{"formula": "bare ZnO(101̄0) in the wurtzite structure", "case": "ordered monolayer of C6H6O (R-OH → RO* + H*, R = phenyl, H* on a surface anion), grafting density 2.39 molecules/nm², 2 per simulation cell", "xc": "rev-vdW-DF2", "remark": "this kind of calculation missed its lab check; such changes were mostly too negative", "change in work function on coating (the step in the vacuum level, with no band bending) [eV]": -0.58}
{"formula": "acetic acid adsorbed on GaN(10-10), with one NH2 on each top Ga and one H on each top N", "case": "molecular adsorbate, areal density 1.01 nm⁻²", "xc": "HSE06-D3//r²SCAN+rVV10", "remark": "not checked against measurements; at best metastable, as a reacted form is lower in r2SCAN+rVV10", "adsorption energy (negative if bound) [eV]": -0.79}
{"formula": "ordered Hf₀.₅Zr₀.₅O₂", "sg": "Pc, no. 7", "case": "carbon-for-oxygen substitution complexed with an yttrium-for-hafnium substitution, chemically ordered alloy, most stable configuration at every charge state", "xc": "HSE", "remark": "not checked against measurements", "change in formation energy at a hydrostatic volume change of -1.5% (charge +1, Fermi level at the valence band top) [meV]": 223, "change in formation energy at a hydrostatic volume change of +1.5% (charge +1, Fermi level at the valence band top) [meV]": -222, "change in formation energy at -2% biaxial strain in the (001) plane (charge +1, Fermi level at the valence band top) [meV]": 487, "change in formation energy at +2% biaxial strain in the (001) plane (charge +1, Fermi level at the valence band top) [meV]": -504, "change in formation energy at -1% strain under uniaxial stress along [100] (charge +1, Fermi level at the valence band top) [meV]": 24, "change in formation energy at +1% strain under uniaxial stress along [100] (charge +1, Fermi level at the valence band top) [meV]": -24}
{"formula": "interstitial H near the interface of amorphous Al2O3 on bixbyite In2O3(001)", "case": "2.6 Å into the bixbyite In2O3 from interface 2, bonded to 1 O at charge +1, bonded to 1 Al + 1 In at charge -1", "xc": "HSE", "remark": "one site in one model; a metastable level; not converged with the cell's size; its depth differs with its charge; this method missed its lab check; includes rebonding", "vertical level above valence band of bixbyite In2O3 (charge 0 to -1) [eV]": 3.42, "relaxation energy after the vertical transition (charge 0 to -1) [eV]": 1.98, "vertical level above valence band of bixbyite In2O3 (charge -1 to 0) [eV]": 0.49, "relaxation energy after the vertical transition (charge -1 to 0) [eV]": 0.95, "mass-weighted displacement ΔQ between the charge states (0/-1) [amu^½ Å]": 14.6}